{"formula": "indium(II) sulfide", "sg": "C2/m, No. 12", "experiment": "InS (orthorhombic, Pnnm): band gap = 1.9 eV", "xc": "r2SCAN+rVV10", "calculated band gap [eV]": 1.4}
{"formula": "Au₂InGaSe₄", "sg": "I4̄, No. 82", "xc": "r2SCAN+rVV10", "calculated band gap [eV]": 0.0}
{"formula": "hexalithium uranate", "sg": "R3̄m, No. 166", "xc": "hybrid DFT (HSE06)", "calculated band gap [eV]": 4.1}
{"formula": "NaCu(IO3)3", "sg": "P-1", "xc": "hybrid DFT (HSE06)", "calculated band gap [eV]": 3.7}
{"formula": "MnGa₂MoO₆", "sg": "C2/c, No. 15", "xc": "hybrid DFT (HSE06)", "calculated band gap [eV]": 1.9}
{"formula": "Rb₃Ce₂NdSe₆", "sg": "C2/m, No. 12", "xc": "hybrid DFT (HSE06)", "remark": "4f levels left out", "calculated band gap [eV]": 2.9}
{"formula": "RbAuUTeSe₂", "sg": "Cmcm, No. 63", "xc": "hybrid DFT (HSE06)", "calculated band gap [eV]": 1.4}
{"formula": "TiFeCo₂Ir₂Al₂", "sg": "P4̄m2, No. 115", "xc": "DFT (r2SCAN)", "calculated band gap [eV]": 0.0}
{"formula": "GaSiSe3", "sg": "C2/m", "xc": "r2SCAN+rVV10", "calculated band gap [eV]": 1.6}
{"formula": "Li2YNpO6", "sg": "R-3", "xc": "hybrid DFT (HSE06)", "calculated band gap [eV]": 3.1}
{"formula": "Al₂Sn₂S₅", "sg": "Pna2₁, No. 33", "xc": "hybrid DFT (HSE06)", "calculated band gap [eV]": 2.4}
{"formula": "C8H8N4O2S", "sg": "Cc", "xc": "hybrid DFT (HSE06)", "calculated band gap [eV]": 4.8}
{"formula": "U2SeS", "sg": "R-3m", "xc": "DFT (r2SCAN)", "calculated band gap [eV]": 0.0}
{"formula": "Be2As2O7", "sg": "C2/c", "xc": "hybrid DFT (HSE06)", "calculated band gap [eV]": 5.9}
{"formula": "GdS₂Br₂", "sg": "P1̄, No. 2", "xc": "hybrid DFT (HSE06)", "calculated band gap [eV]": 2.4}
{"formula": "CaAg₂Sb₂", "sg": "Cmcm, No. 63", "xc": "DFT (r2SCAN)", "calculated band gap [eV]": 0.0}
{"formula": "Ag₂GaCrO₄", "sg": "P3̄m1, No. 164", "xc": "hybrid DFT (HSE06)", "calculated band gap [eV]": 2.4}
{"formula": "Na₂HoTmSe₄", "sg": "P2/m, No. 10", "xc": "hybrid DFT (HSE06)", "remark": "4f levels left out", "calculated band gap [eV]": 2.7}
{"formula": "HgCd₂Te₂Se", "sg": "Cmc2₁, No. 36", "xc": "hybrid DFT (HSE06)", "calculated band gap [eV]": 1.0}
{"formula": "neodymium metaphosphate", "sg": "C222₁, No. 20", "xc": "hybrid DFT (HSE06)", "remark": "4f levels left out", "calculated band gap [eV]": 7.5}
{"formula": "CsCl5", "sg": "C2/m", "xc": "hybrid DFT (HSE06)", "calculated band gap [eV]": 3.5}
{"formula": "TlMo₃O₈", "sg": "C2/m, No. 12", "xc": "hybrid DFT (HSE06)", "calculated band gap [eV]": 2.3}
{"formula": "orthorhombic perovskite sodium metaantimonate", "experiment": "NaSbO3 (ilmenite, R-3): band gap = 3.6 eV", "xc": "hybrid DFT (HSE06)", "calculated band gap [eV]": 3.0}
{"formula": "Ta₂Nb₅W₅", "sg": "C2/m, No. 12", "xc": "DFT (r2SCAN)", "calculated band gap [eV]": 0.0}